We ran HSE06 on r²SCAN geometries on interstitial O at the C core of the vacancy-type Frank partial dislocation in hexagonal SiC (silicon carbide) (space group No. 186) (polytype 4H, Burgers vector b = 1/4[0001], line sense ⟨11-20⟩, fault lying in (0001), best core structure located, defects 12.3 Å apart along the core) (remark: the same calculation in r2SCAN missed its lab check in Si; the clean core has a lower form, which was corrected for) and found that its defect–dislocation binding energy at midgap E_F, q = +1 at the core and q = 0 in the bulk, positive for attraction is 4.29 eV and its E_b to the dislocation (q = 0, E_b > 0 attractive) is 4.17 eV.